compound; system; functional; remark; result
amorphous Ga-Zn-O with Ga:Zn = 1:1; "Zn atom (bonded to 3 O; 3.96 Å from the defect) at an O vacancy (charge +2; the missing O was bonded to 2 Ga and 1 Zn; nearest metals Ga at 2.7 Å, Ga at 3.2 Å, Ga at 3.3 Å, Zn at 3.4 Å and Ga at 3.5 Å)"; LAK on r2SCAN geometries; "such values missed their lab check; a learned potential made the glass; includes a lasting rearrangement of the glass"; quadrupole coupling C_Q of ⁶⁷Zn 48.4 MHz
amorphous In-Ga-Zn-O (In:Ga:Zn = 1:1:2); Zn atom (bonded to 4 O at 1.88 to 2.07 Å), non-defective cell, melt-quench realization 7; HSE06 on r2SCAN geometries; "such values missed their lab check; a learned potential made the glass"; quadrupole coupling C_Q of ⁶⁷Zn 22.0 MHz
amorphous In-Zn-O with In:Zn = 1:5; Zn atom (bonded to 4 O at 1.96 to 2.20 Å), non-defective cell, melt-quench realization 3; DFT (r2SCAN); "such values missed their lab check; a learned potential made the glass"; "quadrupole coupling C_Q of ⁶⁷Zn 30.4 MHz; field-gradient asymmetry η 0.51"
amorphous In-Ga-Zn-O (In:Ga:Zn = 1:3:6); "Zn atom (bonded to 4 O; 3.87 Å from the defect) at interstitial H (charge -1; as a hydroxyl; nearest metals Ga at 2.5 Å, Zn at 2.5 Å, In at 3.0 Å, In at 3.0 Å and Ga at 3.0 Å)"; DFT (r2SCAN); "such values missed their lab check; a learned potential made the glass; it may ionize in a larger cell; metals trap two of the electrons, and in HSE06 such forms are almost never as stable as charge +1"; "quadrupole coupling C_Q of ⁶⁷Zn 18.5 MHz; field-gradient asymmetry η 0.09"
amorphous In-Ga-Zn-O (In:Ga:Zn = 5:1:3); "Zn atom (neighbours O at 2.01, 2.03, 2.05, 2.08, 2.39 and 2.40 Å; nearest metal In at 3.11 Å; 3.78 Å from the defect) at an O vacancy (charge +2; the missing O was bonded to 2 In and 2 Zn; nearest metals Zn at 1.8 Å, Zn at 2.0 Å, In at 2.4 Å, In at 2.4 Å and Ga at 3.1 Å)"; DFT (r2SCAN); "such values missed their lab check; a learned potential made the glass; includes a lasting rearrangement of the glass"; "quadrupole coupling C_Q of ⁶⁷Zn 22.0 MHz; field-gradient asymmetry η 0.71"
amorphous In-Ga-Zn-O (In:Ga:Zn = 2:1:3); "Zn atom (bonded to 4 O; 3.78 Å from the defect) at an O vacancy (charge +2; the missing O was bonded to 1 In, 1 Ga and 2 Zn; nearest metals Zn at 2.1 Å, Zn at 2.3 Å, In at 2.4 Å, Ga at 2.4 Å and Zn at 3.3 Å)"; DFT (r2SCAN); "such values missed their lab check; a learned potential made the glass"; "quadrupole coupling C_Q of ⁶⁷Zn 23.6 MHz; field-gradient asymmetry η 0.64"
amorphous In-Ga-Zn oxide (In:Ga:Zn = 3:2:1); "Zn atom (bonded to 4 O; 3.71 Å from the defect) at interstitial H (charge +1; as a hydroxyl; nearest metals In at 2.6 Å, In at 2.6 Å, Ga at 2.6 Å, Ga at 2.7 Å and In at 3.0 Å)"; HSE06 on r2SCAN geometries; "such values missed their lab check; a learned potential made the glass"; quadrupole coupling C_Q of ⁶⁷Zn 18.0 MHz
amorphous In-Ga-Zn-O (In:Ga:Zn = 1:1:4); Zn atom (bonded to 4 O at 1.92 to 2.17 Å), non-defective cell, melt-quench realization 5; HSE06 on r2SCAN geometries; "such values missed their lab check; a learned potential made the glass"; quadrupole coupling C_Q of ⁶⁷Zn 32.6 MHz
amorphous In-Zn-O with In:Zn = 1:3; "Zn atom (bonded to 4 O; 3.19 Å from the defect) at an O vacancy holding one H (charge -1; as H on metal; the missing O was bonded to 1 In and 3 Zn; nearest metals Zn at 1.9 Å, Zn at 2.1 Å, Zn at 2.1 Å, In at 2.2 Å and Zn at 3.1 Å)"; DFT (r2SCAN); "such values missed their lab check; a learned potential made the glass; it may ionize in a larger cell; metals trap two of the electrons, and in HSE06 such forms are almost never as stable as charge +1"; "quadrupole coupling C_Q of ⁶⁷Zn -20.1 MHz; field-gradient asymmetry η 0.16"
amorphous In-Ga-Zn-O (In:Ga:Zn = 1:3:2); "Zn atom (bonded to 4 O; 3.81 Å from the defect) (the higher in coupling of 2 such) at an O vacancy (charge 0; the missing O was bonded to 2 Ga and 1 Zn; nearest metals Ga at 1.5 Å, Ga at 1.6 Å, Zn at 1.9 Å, Ga at 3.5 Å and Zn at 3.5 Å)"; DFT (r2SCAN); "such values missed their lab check; a learned potential made the glass"; "quadrupole coupling C_Q of ⁶⁷Zn 22.0 MHz; field-gradient asymmetry η 0.71"
amorphous Ga-Zn-O with Ga:Zn = 1:5; "Zn atom (bonded to 4 O; 2.98 Å from the defect) at an O vacancy (charge +2; the missing O was bonded to 2 Ga and 1 Zn; nearest metals Ga at 2.1 Å, Zn at 2.6 Å, Zn at 3.0 Å, Ga at 3.3 Å and Zn at 3.4 Å)"; HSE06 on r2SCAN geometries; "such values missed their lab check; a learned potential made the glass; the sign means little, as η is near 1"; quadrupole coupling C_Q of ⁶⁷Zn 8.3 MHz
amorphous In-Ga-Zn-O (In:Ga:Zn = 2:3:1); Zn atom (bonded to 5 O at 1.92 to 2.23 Å), non-defective cell, melt-quench realization 5; HSE06 on r2SCAN geometries; "such values missed their lab check; a learned potential made the glass"; quadrupole coupling C_Q of ⁶⁷Zn 22.1 MHz